We ran r2SCAN on Ga3AlPd2La2Ge2 (space group C2) and found that its density of states within about 0.4 eV of the Fermi level is 0.253 states/eV per atom and its energy of mixing from LaPdGa2Ge and LaPdAl2Ge in the Imm2 structure is 6.702 meV/atom.
When IrTa (space group Pmma) is calculated with optB86b-vdW, the density of states within about 0.4 eV of the Fermi level is 0.782 states/eV per atom.